Simulation summary

| Compound | Space group | System | Method | Remark | Result |
|---|---|---|---|---|---|
| hexagonal tungsten(IV) telluride | P-6m2, hexagonal | two-dimensional (2D) nanosheet, 3 layers thick | HSE06 | - | computed minimum direct band gap 1.420 eV |
| TiRh | - | film with its surfaces parallel to the (001) planes, thickness t ≈ 8 Å | vdW-DF3-opt1 | - | near-Fermi-level density of states (DOS, window half-width ≈ 0.2 eV) 0.854 states/eV per atom |
| RhClI2 | - | Se substituting for I in a sheet, 1 in 16 | HSE06 | - | EA 4.97 eV |
| orthorhombic Ga3PAs2 | Cmc21, orthorhombic | - | PBEsol+D3(BJ) | - | computed minimum direct band gap 0.718 eV |
| orthorhombic ordered CdS0.5Se0.5(100) surface | Pmmn, orthorhombic | 7.8 Å slab | r²SCAN+D3(BJ)-ATM | - | EA 4.77 eV |
| tetragonal Sc2MnAgC | P4/mmm, tetragonal | neutral Ag vacancy, 30-atom simulation cell | PBEsol | not the ground state; doubtful: the cells may be in different spin or electronic states, so their differences needn't come from the stated change | near-Fermi-level density of states (DOS, window half-width ≈ 0.4 eV) 0.811 states/eV per atom; spin polarisation near the Fermi level -19.40 %; total magnetization of the cell 8.097 μ_B; maximum spin magnetic moment on a single atom 1.981 μ_B |
| AgBrCl | Cm | sheet, 1 layer | r²SCAN+D3(BJ) | doubtful | electron work function 6.48 eV |
| cubic MnCu3Te4 | P-43m, cubic | neutral Cu vacancy, 32-atom cell, chemical potentials of the pure elements | r2SCAN | doubtful | formation energy E_f 1.06 eV |
| tetragonal Ag2Cu | P4/nmm, tetragonal | - | r2SCAN | - | volume 15.3 Å^3/atom |
| rhombohedral Mg3TiRh4(11-20) surface | R-3m, rhombohedral | 10.9 Å slab | r²SCAN+D3(BJ) | - | electron work function 4.23 eV |
| Cd2Hg2STe3 | Pmm2 | P substituting for Te (site 1 of 3), 1 in 12 | r2SCAN | - | lattice constant a 4.502 Å; lattice parameter b 4.471 Å; unit-cell parameter c 12.71 Å; average distance from the impurity site to the 4 nearest atoms 2.491 Å; per-atom volume change ΔV/V0 -2.301 % |
| tetragonal BaScAu | P4/nmm, tetragonal | - | PBEsol | - | bulk modulus 42 GPa |
| D03 WTa3 | - | - | PBEsol | doubtful | spectral reflectance at 589 nm 46.27 % |
| beta-Li3TaO4 | C2/c | Ru substituting for Ta, 1 in 4 | r2SCAN | - | total magnetization of the cell 3 μ_B |
| triclinic Mn2Fe7Co | P1, triclinic | - | BEEF-vdW | - | near-Fermi-level density of states (DOS, window half-width ≈ 0.4 eV) 1.035 states/eV per atom; spin polarisation near the Fermi level 29.28 %; maximum spin magnetic moment on a single atom 2.352 μ_B |
| tetragonal Nb8Au(100) surface | I4/mmm, tetragonal | 9.7 Å slab | SOGGA | - | near-Fermi-level density of states (DOS, window half-width ≈ 0.2 eV) 1.279 states/eV per atom |
| tetragonal LiAgSc2Se4 | I-4, tetragonal | - | BEEF-vdW | - | volume 27.9 Å^3/atom |
| tetragonal W2IrPt(110) surface | P4/mmm, tetragonal | 5.8 Å slab | HSE12s | - | electron work function 4.71 eV |
| orthorhombic cupric molybdate(110) surface | Cmcm, orthorhombic | 9.6 Å slab | HSE03 | doubtful: the run may have ended in a false, metastable or unconverged electronic or spin state | ionization energy 5.99 eV |
| trigonal Ir2Cu3Al3 | P3m1, trigonal | - | LDA | - | near-Fermi-level density of states (DOS, window half-width ≈ 0.2 eV) 0.325 states/eV per atom |
| tetragonal Sr2AuSb | P4/mmm, tetragonal | neutral Au self-interstitial, 32-atom cell, chemical potentials of the pure elements | HSE06 | doubtful: it includes the strain energy of another functional's geometry | formation energy E_f 0.22 eV |
| BaMg2AgGe | I4mm | neutral Ge-on-Ag antisite, 25-atom cell | vdW-DF-cx | - | near-Fermi-level density of states (DOS, window half-width ≈ 0.4 eV) 0.382 states/eV per atom |
| hexagonal HfZrSbAs(11-20) surface | P-6m2, hexagonal | 3.9 Å slab | HSE06 | doubtful: it includes the strain energy of another functional's geometry | surface energy 1.04 J m-2 |
| tetragonal SrMg2H6 | P4/mmm, tetragonal | neutral H vacancy (site 1 of 3), 72-atom simulation cell | LDA | - | computed largest Eg near the Fermi energy 1.533 eV; computed gap between the highest occupied and lowest unoccupied levels 0.000 eV |